{"formula": "monoclinic ZrO2", "sg": "P21/c", "case": "Al on Zr's site next to Al on Zr's site, charge -1, spin 1/2, about C1 symmetry, nucleus: O with 1 Al at 1.96 Å and 2 Zr at 2.02 to 2.04 Å, 2.54 Å from the atom with the most spin", "xc": "r2SCAN on HSE06 geometries", "remark": "this charge is never the stable one; in a test radical the isotropic part was over 25% off the all-electron value", "isotropic ¹⁷O hyperfine coupling a [MHz]": -7.89, "axial ¹⁷O hyperfine coupling b (A∥ = a + 2b) [MHz]": -6.93}
{"formula": "corundum (aluminum(III) oxide)", "case": "substitutional Y impurity at the Al site paired with interstitial O, charge +2, spin 1, about C1 symmetry, nucleus: O with 3 Al at 1.80 to 1.89 Å and 1 Y at 2.21 Å, 2.16 Å from the atom with the most spin", "xc": "r2SCAN on HSE06 geometries", "remark": "in a test radical the isotropic part was over 25% off the all-electron value", "isotropic ¹⁷O hyperfine coupling a [MHz]": -28.1, "axial ¹⁷O hyperfine coupling b (A∥ = a + 2b) [MHz]": -19.2}
{"formula": "o-hafnium(IV) oxide", "sg": "Pca2_1, No. 29", "case": "substitutional Si impurity at the Hf site paired with interstitial O, charge +1, spin 1/2, about C1 symmetry, nucleus: O with 3 Hf at 1.99 to 2.07 Å, 2.38 Å from the atom with the most spin", "xc": "PBEsol on HSE06 geometries", "remark": "the electron may be partly the host's own", "isotropic ¹⁷O hyperfine coupling a [MHz]": -7.31, "axial ¹⁷O hyperfine coupling b (A∥ = a + 2b) [MHz]": -9.34, "quadrupole coupling eQVzz/h of ¹⁷O [MHz]": -1.29, "net spin on the atom (in its Voronoi cell) [electrons]": 0.058}